DFT results

At the DFT (LDA) level, a neutral N-site vacancy (site 2 of 8) in GaAl$_{7}$N$_{8}$ (Cm) (32-atom supercell) (remark: doubtful) shows a net spin moment of the cell of 0.118 μB and a largest spin moment on one atom of 0.019 μB.

According to PBE+D3, a neutral In-on-As antisite defect in InAlAsSb (R3m) (28-atom supercell) (remark: doubtful: the moment doesn't fit the electron count, so bands are partly filled on this k-mesh) has a net spin moment of the cell of 1.044 μB and a largest spin moment on one atom of 0.289 μB.

According to DFT-PBE, a Cl-for-O substitution (6-fold site) in Sr$_{2}$NiWO$_{6}$ (strontium nickel tungstate) (I4/m) (1-in-18 replacement) (remark: doubtful) has a net spin moment of the cell of 5 μB and a largest spin moment on one atom of 1.446 μB.

According to DFT-PBEsol, Cl substituting for S in marcasite FeS2 (Pnnm) (1 in 16) has a net spin moment of the cell of 0.950 μB and a largest spin moment on one atom of 0.189 μB.

According to DFT (r2SCAN), a neutral Y-site vacancy in YN (yttrium(III) nitride) (P6$_{3}$/mmc) (48-atom supercell) (remark: doubtful: the moment doesn't fit the electron count, so bands are partly filled on this k-mesh) has a net spin moment of the cell of 2.75 μB and a largest spin moment on one atom of 0.241 μB.

At the vdW-DF-C09 level, Sb substituting for Mo in WMoSSe3 (P3m1) (1 in 4) shows a net spin moment of the cell of 0.991 μB and a largest spin moment on one atom of 0.222 μB.

At the DFT-PBE level, Nb substituting for Ti in baddeleyite-type TiO2 (P21/c) (12.5% Nb) (remark: doubtful: the moment doesn't fit the electron count, so bands are partly filled on this k-mesh) shows a net spin moment of the cell of 0.681 μB and a largest spin moment on one atom of 0.094 μB.

At the DFT-PBE level, a neutral Na-site vacancy (4-fold site) in NaS$_{2}$ (disodium tetrasulfide) (I$\bar{4}$2d) (24-atom supercell) shows a net spin moment of the cell of 0.999 μB and a largest spin moment on one atom of 0.081 μB.

At the r2SCAN+rVV10 level, a Bi-for-W substitution (next to 6 S) in W$_{2}$S$_{3}$Se (P3m1) (1-in-8 replacement) (remark: doubtful) shows a net spin moment of the cell of 0.166 μB and a largest spin moment on one atom of 0.042 μB.

At the DFT-PBE level, N substituting for C (site 2 of 2) in 4H-SiC (P63mc) (1 in 16) (remark: doubtful) shows a net spin moment of the cell of 0.187 μB and a largest spin moment on one atom of 0.012 μB.

At the revTPSS level, Fe substituting for Pt in SnPtSe4 (Imma) (1 in 4) shows a net spin moment of the cell of 1.974 μB and a largest spin moment on one atom of 1.885 μB.

At the DFT-PBEsol level, a Bi-for-Ge substitution in GeSi$_{3}$O$_{8}$ (Immm) (1-in-4 replacement) (remark: doubtful) shows a net spin moment of the cell of 0.926 μB.